Calculated properties

Task: estimate the r²SCAN result for Sc3CuC4 (Immm, orthorhombic).
Answer: elastic constant (C11) 273 GPa, elastic constant (C12) 103 GPa, elastic constant (C13) 107 GPa, elastic constant (C22) 364 GPa, elastic constant (C23) 51.2 GPa and elastic constant (C33) 313 GPa

Q: What does r2SCAN+rVV10 give for Au2S (P4/nmm)?
A: The elastic constant (C11) is 92.6 GPa, the elastic constant (C12) is 38.7 GPa, the elastic constant (C13) is 22.2 GPa, the elastic constant (C33) is 31.6 GPa, the elastic constant (C44) is 3.8 GPa and the elastic constant (C66) is 39.3 GPa.

Task: estimate the r2SCAN+rVV10 result for Sr2ScInSe5 (Cmc2_1, orthorhombic).
Answer: elastic constant (C11) 99.2 GPa, elastic constant (C12) 23.0 GPa, elastic constant (C13) 31.2 GPa, elastic constant (C22) 65.8 GPa, elastic constant (C23) 32.9 GPa and elastic constant (C33) 69.7 GPa

Q: What does r²SCAN give for Ca2CuRh3O8 (Cm, monoclinic)?
A: The elastic constant (C46) is -2.7 GPa.

Q: What does r2SCAN+rVV10 give for Cd2SnGeAs4 (I-4)?
A: The elastic constant (C11) is 86.5 GPa, the elastic constant (C12) is 47.8 GPa, the elastic constant (C13) is 49.4 GPa, the elastic constant (C33) is 79.8 GPa, the elastic constant (C44) is 38.1 GPa and the elastic constant (C66) is 36.2 GPa.

Q: What does r²SCAN give for HoMgSn (I4/mmm, tetragonal)?
A: The elastic constant (C11) is 116 GPa, the elastic constant (C12) is 53.2 GPa, the elastic constant (C13) is 22.8 GPa, the elastic constant (C33) is 138 GPa, the elastic constant (C44) is 32.7 GPa and the elastic constant (C66) is 71.2 GPa.

Task: estimate the r²SCAN result for MnCo (Cmmm, orthorhombic).
Answer: elastic constant (C11) 235 GPa, elastic constant (C12) 108 GPa, elastic constant (C13) 123 GPa, elastic constant (C22) 310 GPa, elastic constant (C23) 34.4 GPa and elastic constant (C33) 298 GPa

Q: What does r²SCAN give for CaIrIn6 (P4/mmm)?
A: The elastic constant (C11) is 93.0 GPa, the elastic constant (C12) is 41.3 GPa, the elastic constant (C13) is 48.4 GPa, the elastic constant (C33) is 93.1 GPa, the elastic constant (C44) is 21.2 GPa and the elastic constant (C66) is 26.0 GPa.